* ZnInGaTe4 [I-4], conduction electrons: r²SCAN with spin–orbit coupling max. power factor/τ (Seebeck magnitude ≥ 100 μV/K, T = 300 K) 8.5 ×10¹⁰ W/(m K² s), max. power factor/τ (Seebeck magnitude ≥ 100 μV/K, T = 600 K) 31 ×10¹⁰ W/(m K² s)
* PdAs2 (palladium diarsenide) [Pa-3], holes: HSE06 with spin–orbit coupling max. power factor/τ (T = 300 K) 14 ×10¹⁰ W/(m K² s), max. power factor/τ (T = 600 K) 47 ×10¹⁰ W/(m K² s), max. power factor/τ (T = 900 K) 69 ×10¹⁰ W/(m K² s)
* As2Se3 (arsenic triselenide) [P-1], holes: HSE06 with spin–orbit coupling max. power factor/τ (T = 300 K) 4.9 ×10¹⁰ W/(m K² s), max. power factor/τ (T = 600 K) 11 ×10¹⁰ W/(m K² s), max. power factor/τ (T = 900 K) 15 ×10¹⁰ W/(m K² s)
* MgPtO3 [R3c], holes: HSE06 with spin–orbit coupling max. power factor/τ (T = 300 K) 16 ×10¹⁰ W/(m K² s), max. power factor/τ (T = 600 K) 25 ×10¹⁰ W/(m K² s), max. power factor/τ (T = 900 K) 26 ×10¹⁰ W/(m K² s)
* BaAu2F12 [P-4m2], conduction electrons: r²SCAN with spin–orbit coupling max. power factor/τ (T = 300 K) 14 ×10¹⁰ W/(m K² s), max. power factor/τ (T = 600 K) 21 ×10¹⁰ W/(m K² s), max. power factor/τ (T = 900 K) 22 ×10¹⁰ W/(m K² s)
* Ti3SnO8 [P2], holes: r²SCAN with spin–orbit coupling max. power factor/τ (T = 300 K) 14 ×10¹⁰ W/(m K² s), max. power factor/τ (T = 600 K) 24 ×10¹⁰ W/(m K² s), max. power factor/τ (T = 900 K) 27 ×10¹⁰ W/(m K² s)
* KLi6BiO6 [R-3m], conduction electrons: r²SCAN with spin–orbit coupling max. power factor/τ (T = 300 K) 3.0 ×10¹⁰ W/(m K² s), max. power factor/τ (T = 600 K) 7.9 ×10¹⁰ W/(m K² s), max. power factor/τ (T = 900 K) 13 ×10¹⁰ W/(m K² s)
* CaLa2Te4 [I-42d], conduction electrons: r²SCAN with spin–orbit coupling max. power factor/τ (Seebeck magnitude ≥ 100 μV/K, T = 300 K) 14 ×10¹⁰ W/(m K² s)
* Rb2PtTe2 [Immm], holes: HSE06 with spin–orbit coupling max. power factor/τ (Seebeck magnitude ≥ 100 μV/K, T = 300 K) 11 ×10¹⁰ W/(m K² s)
* SrGa2Se4 (strontium selenogallate) [Cccm], conduction electrons: r²SCAN with spin–orbit coupling max. power factor/τ (Seebeck magnitude ≥ 100 μV/K, T = 300 K) 2.5 ×10¹⁰ W/(m K² s), max. power factor/τ (Seebeck magnitude ≥ 100 μV/K, T = 600 K) 9.8 ×10¹⁰ W/(m K² s)
* N2O4 (dinitrogen tetroxide) [P-1], holes: HSE06 with spin–orbit coupling max. power factor/τ (T = 300 K) 24 ×10¹⁰ W/(m K² s), max. power factor/τ (T = 600 K) 47 ×10¹⁰ W/(m K² s), max. power factor/τ (T = 900 K) 63 ×10¹⁰ W/(m K² s)
* CdBe4Te5 [I-4m2], holes: r²SCAN with spin–orbit coupling max. power factor/τ (T = 300 K) 5.4 ×10¹⁰ W/(m K² s), max. power factor/τ (T = 600 K) 15 ×10¹⁰ W/(m K² s), max. power factor/τ (T = 900 K) 28 ×10¹⁰ W/(m K² s)
* LiMgAuSn [F-43m], holes: r²SCAN with spin–orbit coupling (remark: The undoped crystal's own electrons and holes change the coefficient by 10 μV/K or more up to 10²⁰ per cm³ at 300 K, up to 10²¹ at 600 K and up to 10²¹ at 900 K, and the second set's often at heavier doping and lower temperature too. Those values, of which some even have their sign reversed, hang on the overlap, and on giving electrons and holes the same relaxation time. r2SCAN can close a real gap. HSE06 gives these bands no gap) max. power factor/τ (T = 300 K) 0.036 ×10¹⁰ W/(m K² s), max. power factor/τ (T = 600 K) 0.28 ×10¹⁰ W/(m K² s), max. power factor/τ (T = 900 K) 0.91 ×10¹⁰ W/(m K² s)
* Na2Au [I4/mcm], conduction electrons: r²SCAN with spin–orbit coupling (remark: The undoped crystal's own electrons and holes change the coefficient by 10 μV/K or more up to 10²¹ per cm³ at 300 K, up to 10²¹ at 600 K and up to 10²¹ at 900 K, and the second set's often at heavier doping and lower temperature too. Those values hang on the overlap, and on giving electrons and holes the same relaxation time. r2SCAN can close a real gap) max. power factor/τ (T = 300 K) 0.31 ×10¹⁰ W/(m K² s), max. power factor/τ (T = 600 K) 0.82 ×10¹⁰ W/(m K² s), max. power factor/τ (T = 900 K) 1.7 ×10¹⁰ W/(m K² s)
* AgBO2 (silver metaborate) [Cc], holes: HSE06 with spin–orbit coupling max. power factor/τ (T = 300 K) 9.1 ×10¹⁰ W/(m K² s), max. power factor/τ (T = 600 K) 19 ×10¹⁰ W/(m K² s), max. power factor/τ (T = 900 K) 29 ×10¹⁰ W/(m K² s)
* petedunnite (CaZnSi2O6) [C2/c], conduction electrons: r²SCAN with spin–orbit coupling max. power factor/τ (T = 300 K) 2.7 ×10¹⁰ W/(m K² s), max. power factor/τ (T = 600 K) 7.5 ×10¹⁰ W/(m K² s), max. power factor/τ (T = 900 K) 13 ×10¹⁰ W/(m K² s)